Calculated properties

When a neutral titanium vacancy in TiCu2Ge (titanium copper germanide) in P4/mmm, tetragonal (32 atoms per supercell, pure elements as reference) is calculated with hybrid DFT (HSE06) (remark: doubtful: it includes the strain energy of another functional's geometry), the formation energy is 2.64 eV.